{"compound": "Ge", "space_group": "P43212", "system": "holes", "method": "HSE06 + SOC", "Seebeck coefficient at 600 K (doping 1e+18 per cm³) [μV/K]": 632, "Seebeck coefficient at 600 K (doping 1e+19 per cm³) [μV/K]": 435, "Seebeck coefficient at 600 K (doping 1e+20 per cm³) [μV/K]": 243, "Seebeck coefficient at 600 K (doping 1e+21 per cm³) [μV/K]": 91}
{"compound": "orthorhombic Ni3CuO4", "space_group": "Cmmm", "system": "at a temperature of 600 K", "method": "r²SCAN+U", "lattice thermal conductivity within one 100 nm grain (a) [W/(m K)]": 5.6, "lattice thermal conductivity within one 100 nm grain (b) [W/(m K)]": 3.3, "lattice thermal conductivity within one 100 nm grain (c) [W/(m K)]": 6.6}
{"compound": "SrC2-II", "space_group": "C2/c", "system": "electrons", "method": "r²SCAN + SOC", "highest power factor over relaxation time (300 K) [×10¹⁰ W/(m K² s)]": 3.9, "highest power factor over relaxation time (600 K) [×10¹⁰ W/(m K² s)]": 11, "highest power factor over relaxation time (900 K) [×10¹⁰ W/(m K² s)]": 20}
{"compound": "triclinic ordered Ba0.5Ca0.5O2", "space_group": "P-1", "method": "r2SCAN meta-GGA", "calculated least direct gap [eV]": 3.11}